Calculated properties

Q: What does MACE-MPA-0 (machine-learned potential) give for InB7P6As2 (P3m1) (remark: without LO-TO splitting)?
A: The highest-frequency Γ mode without LO–TO splitting is 543 1/cm.

Q: What does MACE-MPA-0 (machine-learned potential) give for GaRuMnNb (F-43m) (remark: without LO-TO splitting)?
A: The highest-frequency Γ mode without LO–TO splitting is 237 1/cm.

Task: estimate the PET-OMat-S (machine-learned potential) result for Mn2SbBi (R-3m) (remark: without LO-TO splitting).
Answer: highest-frequency Γ mode without LO–TO splitting 163 1/cm

Q: What does PET-OMat-S (machine-learned potential) give for Pt4Zr3As4 (I-42m) (remark: without LO-TO splitting)?
A: The highest-frequency Γ mode without LO–TO splitting is 230 1/cm.

Q: What does PET-OMat-S (machine-learned potential) give for Ni6CoFe5 (Cmmm) (remark: without LO-TO splitting)?
A: The highest-frequency Γ mode without LO–TO splitting is 281 1/cm.

Q: What does vdW-DF-C09 give for AlGaIn2Sb4 (Amm2) (remark: without LO-TO splitting)?
A: The highest-frequency Γ mode without LO–TO splitting is 300 1/cm.

Q: What does SevenNet-l3i5 (machine-learned potential) give for CuNi3Ir3 (Cm) (remark: without LO-TO splitting)?
A: The highest-frequency Γ mode without LO–TO splitting is 255 1/cm.

Q: What does DFT-PBEsol give for Ni3Pt4Cu (I4/mmm) (remark: without LO-TO splitting)?
A: The highest-frequency Γ mode without LO–TO splitting is 250 1/cm.

Q: What does DFT-PBEsol give for AgAuMn (I4mm) (remark: without LO-TO splitting)?
A: The highest-frequency Γ mode without LO–TO splitting is 193 1/cm.

Q: What does DFT-PBEsol give for Mn2O3 (R-3) (-1% biaxial strain in the (0001) plane) (remark: without LO-TO splitting)?
A: The highest-frequency Γ mode without LO–TO splitting is 594 1/cm.

Q: What does DFT-PBEsol give for LaGeBi2 (P4/mmm) (remark: without LO-TO splitting)?
A: The highest-frequency Γ mode without LO–TO splitting is 131 1/cm.

Q: What does DFT-r2SCAN give for AuMgSb (F-43m) (remark: without LO-TO splitting)?
A: The highest-frequency Γ mode without LO–TO splitting is 194 1/cm.

Q: What does DFT-PBEsol give for Hg2Pb2STe3 (P3m1) (remark: without LO-TO splitting)?
A: The highest-frequency Γ mode without LO–TO splitting is 162 1/cm.

Q: What does MACE-MPA-0 (machine-learned potential) give for CoB (P63/mmc) (remark: without LO-TO splitting)?
A: The highest-frequency Γ mode without LO–TO splitting is 736 1/cm.

Q: What does DFT-PBEsol give for Ti5WZn2 (I4/mmm) (remark: without LO-TO splitting)?
A: The highest-frequency Γ mode without LO–TO splitting is 262 1/cm.

Task: estimate the PET-MAD-S 1.6+D3(BJ) (machine-learned potential) result for oxammite (C2H10N2O5) (remark: without LO-TO splitting).
Answer: highest-frequency Γ mode without LO–TO splitting 3350 1/cm

Task: estimate the PET-OMAD-S (machine-learned potential) result for Y5Se4S (I4/mmm) (remark: without LO-TO splitting).
Answer: highest-frequency Γ mode without LO–TO splitting 299 1/cm

Task: estimate the MACE-MPA-0 (machine-learned potential) result for AlNaAsH (P63mc) (remark: without LO-TO splitting).
Answer: highest-frequency Γ mode without LO–TO splitting 1607 1/cm

Task: estimate the SevenNet-0 (machine-learned potential) result for Ge3Nb3N4O6 (Amm2) (remark: without LO-TO splitting).
Answer: highest-frequency Γ mode without LO–TO splitting 660 1/cm

Task: estimate the SevenNet-l3i5 (machine-learned potential) result for YW4Cu3O12 (Im-3) (remark: without LO-TO splitting).
Answer: highest-frequency Γ mode without LO–TO splitting 650 1/cm

Q: What does MACE-MPA-0 (machine-learned potential) give for Nb3TaAs4 (Cm) (remark: without LO-TO splitting)?
A: The highest-frequency Γ mode without LO–TO splitting is 247 1/cm.

Task: estimate the DFT-r2SCAN result for AgPd2Cr (P4/mmm) (remark: without LO-TO splitting).
Answer: highest-frequency Γ mode without LO–TO splitting 213 1/cm

Q: What does MACE-MPA-0 (machine-learned potential) give for Nb2Mo2CN (P3m1) (remark: without LO-TO splitting)?
A: The highest-frequency Γ mode without LO–TO splitting is 604 1/cm.

Task: estimate the DFT-PBEsol result for Sr2Pd3ZnGa4 (P-4m2) (remark: without LO-TO splitting).
Answer: highest-frequency Γ mode without LO–TO splitting 198 1/cm